compound & space group & method & result \\
\hline
Mn2MgO4 & I41/amd & revTPSS & formation energy -2.02 eV atom⁻¹ \\
MoSSe/platinum diselenide heterobilayer & - & r2SCAN+rVV10 & binding energy Eb 16.1 meV/Å^2; d_interlayer 3.51 Å; interface dipole -0.0773 eV \\